Simulation summary

## excess hydrogen atom in a-W64B20N16, mean over cells, without zero-point energy
r²SCAN results
remark: not checked against measurements; a learned potential made the glass
solution energy at the most stable site (per atom, from H2 gas): -0.07 eV

## interstitial C near the interface of Al2O3 on 4H-SiC(0001), 4.0 Å into the amorphous Al2O3 from interface 2, the C face, (000-1), of 4H-SiC against Al2O3, bonded to 1 Al + 2 O at charge +2, bonded to 5 Al at charge -4, Fermi level at the VBM of 4H-SiC, against graphite
r²SCAN results
remark: one site in one model; includes a wider rearrangement of the stack; not converged with the cell's size; its depth differs with its charge; not checked against measurements
formation energy (charge -1): 5.73 eV

## non-crystalline In-Ga oxide of metal composition In:Ga = 1:1, O atom (bonded to 3 In and 1 Ga; 3.12 Å from the defect) at interstitial H (charge +1; as a hydroxyl; nearest metals Ga at 2.4 Å, Ga at 2.5 Å, In at 2.6 Å, In at 2.6 Å and In at 2.7 Å)
r²SCAN results
remark: not checked against measurements; a learned potential made the glass; without the cell's charged background, about 0.2 eV higher per unit of positive charge; with the core hole its sign may differ
initial-state O 1s binding-energy shift (relative to its element's mean in the defect-free film): 0.13 eV
initial-state O 1s binding-energy shift (relative to the same atom without the defect): 0.09 eV

## OsAl [Pm-3m], interstitial Ar, under 1 bar of Ar, if no compound forms
r²SCAN results
remark: not checked against measurements; the small cell strains the interstitial, raising its energy
log10 of the solubility in Ar atoms per host atom (100 °C): -175.9
log10 of the solubility in Ar atoms per host atom (400 °C): -100.3
log10 of the solubility in Ar atoms per host atom (800 °C): -65.2

## monoclinic HfO2 [#14], pair made of a fluorine interstitial defect and titanium incorporated on the hafnium sublattice, charge -2, spin 1/2, about C1 symmetry, nucleus: O with 1 Ti at 1.97 Å and 2 Hf at 2.05 to 2.08 Å, 1.97 Å from the atom with the most spin
DD-PBE0 on HSE06 geometries results
isotropic ¹⁷O hyperfine coupling a: 3.50 MHz
axial ¹⁷O hyperfine coupling b (A∥ = a + 2b): -0.53 MHz
quadrupole coupling eQVzz/h of ¹⁷O: -1.26 MHz
net spin on the atom (in its Voronoi cell): -0.002 electrons

## HF2⁻-mediated Si–P bond cleavage in SiF3–PH2 in water, a cluster model of phosphorus-doped silicon, 3 further explicit waters, etchant at 1 mol/L, associative path
DLPNO-CCSD(T)/CBS//B3LYP-D4 plus ωB97M-V/SMD solvation results
remark: this method missed its lab check; rough, as its top isn't a saddle
Gibbs energy barrier at 25 °C (largest rise from the reactants or any minimum reached first): 36.7 kJ/mol
log10 of the Eyring rate per bond in s⁻¹ (25 °C, 1 mol/L of etchant): 6.4

## alpha-Al2O3 [R-3c], C on O's site, net spin 1 μB at charge +3 and 0 μB at charge +2
r²SCAN results
remark: it has rearranged away from the named sites; this method missed its lab check
transition level above valence band (+3/+2): 1.54 eV
transition level below conduction band (+3/+2): 5.61 eV

## N2H4* dissociation to 2 NH2* on Rh(100)
r2SCAN+rVV10//rev-vdW-DF2 results
remark: not checked against measurements
reaction energy (each species adsorbed separately): -2.01 eV

## LaCl3(10-10) surface, reaction La* + 3 Cl* + Hacnac(g) → La vacancy + LaCl2(acnac)(g) + HCl(g) (acnac = 4-iminopent-2-en-2-olate) at a top La atom (originally bonded to 8 Cl), 1.96 nm² cell
rev-vdW-DF2//r2SCAN+rVV10 results
remark: r2SCAN+rVV10 missed its lab check on which materials etch
overall reaction energy per atom removed: 4.26 eV

## GaN (0001) face bearing NH3 on one in four first-layer Ga atoms and NH2 on all the others, once it has adsorbed 5.7 HF/nm², reaction HF(g) → HF(surface, split or whole), 1.05 nm² cell
RPBE//r2SCAN+rVV10 results
remark: not checked against measurements; the polar slab has an unscreened field
mean reaction energy (from zero up to this coverage): -1.25 eV
mean reaction energy (from 3.8 per nm² up to this coverage): -1.03 eV

## orthorhombic (Pca2_1) ZrO2(001) ferroelectric capacitor with Re(0001) electrodes at zero bias, 8 cation planes thick, hcp Re strained to fit the film, abrupt single-domain model, polarization counted from cubic fluorite
PBEsol in Quantum ESPRESSO on r2SCAN+rVV10 geometries results
remark: not checked against measurements; the electrode is strained by up to 6.0%
out-of-plane electric field in the film (negative if it opposes the polarization): 4.7 MV/cm

## ZrSi2 [#63], Cl on Si's site near Si on Zr's site
r2SCAN + defect scattering theory results
remark: not checked against measurements; less reliable, as a host atom has left its site; another form has nearly the same energy
residual resistivity in the dilute limit (averaged over directions): 111 μΩ cm per at.%
residual resistivity in the dilute limit (along a): 77.6 μΩ cm per at.%
residual resistivity in the dilute limit (along b): 198 μΩ cm per at.%
residual resistivity in the dilute limit (along c): 57.7 μΩ cm per at.%

## surface reaction SiBrCl3(a) → SiCl3(a) + Br(a) on the Si termination of HfSi(210) (unit cell axes b < c < a)
RPBE//rev-vdW-DF2 results
remark: the path may rise further; only an estimate, as no saddle converged
energy of the transition state relative to the gas-phase reactant: 0.59 eV

## beta-Si3N4 [P63/m], Ge on Si's site next to P on Si's site, net spin 1 μB at charge 0 and 0 μB at charge -1, in a metastable form at charge -1
HISS results
remark: one charge is never the lowest (negative U); such values missed their lab check
vertical emission energy if radiative (electron capture at charge 0): 0.25 eV
vertical photoionization energy (electron release from charge -1): 3.39 eV
vertical emission energy if radiative (hole capture at charge -1): 3.23 eV
vertical photoionization energy (hole release from charge 0): 6.38 eV

## cubic diamond (C), substitutional titanium, charge +1, spin 1/2, about C1 symmetry, nucleus: Ti with 12 C at 1.81 to 2.61 Å, part of the defect and with the most spin
HSE results
remark: transition-metal guests' couplings missed their lab check; much of the isotropic part may be the PAW potential's error; the orbital term is left out, and may be large
isotropic ⁴⁷Ti hyperfine coupling a: 2.64 MHz

## zinc-blende GeSi, palladium incorporated on the silicon sublattice
HSE results
remark: less sure for a partly filled d or f shell
transition level above valence band (+1/0): 0.21 eV
transition level below conduction band (+1/0): 0.88 eV

## the reaction SiF2CH3* → CH3* + SiF2* on Ni/Si-terminated NiSi(010) (axes b < a < c)
optB88-vdW//rev-vdW-DF2 results
remark: the same calculation in rev-vdW-DF2 missed its lab check
activation barrier from the adsorbed reactant: 0.97 eV

## non-crystalline Ga-Zn oxide of metal composition Ga:Zn = 1:5, O atom (neighbours Zn at 1.88 Å (which has 4 O), Zn at 1.89 Å (3 O), Zn at 1.95 Å (4 O), Zn at 2.09 Å (5 O); 2.82 Å from the defect) at interstitial H (charge -1; as H on metal; nearest metals Zn at 1.6 Å, Zn at 1.8 Å, Zn at 3.0 Å, Zn at 3.0 Å and Zn at 3.2 Å)
LAK ΔSCF on r2SCAN geometries results
remark: not checked against measurements; a learned potential made the glass; usually not the lowest form at this charge; without the cell's charged background, about 0.2 eV higher per unit of positive charge
core-level O 1s binding-energy shift (relative to its element's mean in the defect-free film): -0.45 eV

## aqueous cleavage of the Si-Si bond of Si(OH)F-Si on an edge of a ten-atom silicon cage capped with H, as on a (100) face (a cluster model of silicon), by OH⁻ with N(CH3)4⁺, 3 further explicit waters, etchant at 1 mol/L, its parts already together, associative path
ωB97M-V/SMD//B3LYP-D4 results
remark: this method missed its lab check
electronic energy of the product complex relative to the separated reactants: -193.2 kJ/mol

## α-cristobalite SiO2(101) with 4.9 single silanols per nm², reaction O-AlCl(OH)* + H2O → O-Al(OH)2* + HCl (co-reactant's ligand exchange; following O-H* + AlCl3 → O-AlCl2* + HCl and then O-AlCl2* + H2O → O-AlCl(OH)* + HCl; the grafted Al is bonded to one O and one OH of the surface), 1.63 nm² cell
HSE06-D3(BJ)//r2SCAN+rVV10 results
remark: r2SCAN+rVV10 missed its lab check on barriers; a higher saddle may lie on the way
activation barrier (from the adsorbed state): 0.97 eV
transition-state energy (relative to the separated reactants): 0.04 eV
reverse barrier (from an intermediate): 0.63 eV
overall barrier (largest rise from any state to a later one, desorption included): 1.35 eV

## one Ir atom filling a monovacancy 3.7 Å beneath the Cu(110) surface
rev-vdW-DF2 results
remark: this method missed its lab check on pure metals
substitution energy (Ir taken from solid Ir, Cu returned to solid Cu): 0.23 eV

## amorphous Ga-Zn oxide (Ga:Zn = 1:2), Zn atom (neighbours O at 1.95, 1.95 and 2.05 Å; H at 1.75 Å; nearest metal Zn at 2.86 Å; 1.75 Å from the defect) at interstitial H (charge -1; as H on metal; nearest metals Zn at 1.7 Å, Zn at 1.8 Å, Zn at 1.9 Å, Zn at 2.6 Å and Zn at 3.3 Å)
LAK ΔSCF on r2SCAN geometries results
remark: not checked against measurements; a learned potential made the glass; usually not the lowest form at this charge; without the cell's charged background, about 0.2 eV higher per unit of positive charge
core-level Zn 2p binding-energy shift (relative to its element's mean in the defect-free film): 0.38 eV

## Zn-substituted polar orthorhombic ZrO2 with Zn on 3.12% of cation sites and 1.56% of the O sites vacant to compensate it, clamped to the polar phase's (111) plane at +2% biaxial strain, in its own lowest orientation, one quasi-random Zr31ZnO63 cell
r2SCAN+rVV10 results
effective coordination number of Zn: 5.0
mean bond length of Zn: 2.098 Å
effective coordination number of Zr: 6.5
mean bond length of Zr: 2.149 Å
effective coordination number of O: 3.3
mean bond length of O: 2.149 Å

## amorphous phase of In-Ga-Zn-O with 2:1:2 cation stoichiometry, O atom (bonded to 1 In and 2 Ga; 2.99 Å from the defect) at interstitial H (charge -1; as H on metal; nearest metals Ga at 1.6 Å, Ga at 1.9 Å, Zn at 3.1 Å, In at 3.1 Å and Ga at 3.4 Å)
r²SCAN results
remark: not checked against measurements; a learned potential made the glass; usually not the lowest form at this charge; includes a lasting rearrangement of the glass; without the cell's charged background, about 0.2 eV higher per unit of positive charge; with the core hole its sign may differ
initial-state O 1s binding-energy shift (relative to its element's mean in the defect-free film): 0.31 eV
initial-state O 1s binding-energy shift (relative to the same atom without the defect): -0.24 eV